V2Pt3 [Immm], at 6 GPa by PBEsol+DMFT => largest screened d-shell local moment in the paramagnetic phase 0.364 μB, maximum instantaneous local moment of a d shell 1.931 μB, m*/m_band 1.326